Calculated properties

| Crystal | Theory | Remark | Reaction energy (each species adsorbed separately) [eV] |
|---|---|---|---|
| the reaction CH3C(C)O* → CH2C(C)O* + H* on Ru(10-15) | r2SCAN+rVV10//rev-vdW-DF2 | not checked against measurements | -0.41 |
| decomposition of surface-bound SiHCl to surface-bound SiCl and hydrogen adatom on Mo(321) | optB88-vdW//rev-vdW-DF2 | not checked against measurements | -0.51 |